Simulation summary

Calculations on Cl substituting for Br in Rb2PdI2Br4 (I4/mmm) (1 in 16) with r2SCAN+SOC (remark: doubtful: it includes the strain energy of another functional's geometry) yield a substitution energy of -0.24 eV.

Calculations on a Si_{Ga} center (site 4 of 9) in Ga₉Ir₂ (Pc) (on 1 of 36 sublattice sites) with vdW-DF-cx (remark: doubtful: it includes the strain energy of another functional's geometry) yield a substitution energy of 0.20 eV.

With MACE-MPA-0 (machine-learned potential), we obtain for a Ge_{C} center (next to 2 Hf and 4 Ti) in Hf₂Ti₃C₂N₃ (C2) (on 1 of 10 sublattice sites) a substitution energy of 3.95 eV.

With r2SCAN, we obtain for a H_{O} center (next to 1 Cu) in CuSr₂O₃ (Immm) (on 1 of 15 sublattice sites) a substitution energy of 3.65 eV.

Calculations on a Cl_{O} center (next to 2 B) in YBO₂Se (Cmc2₁) (on 1 of 12 sublattice sites) with LDA (remark: doubtful: it includes the strain energy of another functional's geometry) yield a substitution energy of 6.33 eV.

Calculations on a Hg_{In} center in InAu₅ (P4/mmm) (on 1 of 4 sublattice sites) with HSE06 yield a substitution energy of 0.58 eV.

Calculations on a Zn_{Au} center in AuPtTi₆ (Pm3̄) (on 1 of 4 sublattice sites) with HSE06 (remark: doubtful: it includes the strain energy of another functional's geometry) yield a substitution energy of 1.05 eV.

Calculations on a P_{C} center in ZnHf₂C (P6₃/mmc) (on 1 of 8 sublattice sites) with optPBE-vdW (remark: doubtful: it includes the strain energy of another functional's geometry) yield a substitution energy of 0.75 eV.

Calculations on a P_{As} center (next to 3 Ga and 1 In) in GaInAs₂ (Pmm2) (on 1 of 12 sublattice sites) with rVV10 (remark: doubtful: it includes the strain energy of another functional's geometry) yield a substitution energy of -0.06 eV.

With vdW-DF2, we obtain for a Fe_{Ga} center (3-fold site) in Ga₅Sr₆N (R3̄c) (on 1 of 10 sublattice sites) (remark: doubtful: it includes the strain energy of another functional's geometry) a substitution energy of 1.66 eV.

With r2SCAN, we obtain for a Rh_{Ni} center in hexagonal perovskite NiBaO₃ (on 1 of 6 sublattice sites) (remark: doubtful) a substitution energy of 0.82 eV.

Calculations on a Mn_{In} center (site 1 of 2) in ε-InSe (on 1 of 16 sublattice sites) with HSE06+D3(BJ) (remark: doubtful: it includes the strain energy of another functional's geometry) yield a substitution energy of 0.27 eV.